PdSrAs in P63/mmc, (10-12) face | DFT-r2SCAN (remark: on (10−12), next to Pd and Sr) | E_ads(dissociated H2, adjacent fragments, r2SCAN) -0.32 eV
InNi2Si2 in I4/mmm | DFT-r2SCAN | magnetization M 0.0 μB per atom
SnIn26MoP26 in F-43m, (110) face | DFT-r2SCAN | IP 5.1 eV
Be3Zn2Ge2Si3N10 in Pmc21 | DFT-HSE06 | theoretical lowest direct bandgap 4.53 eV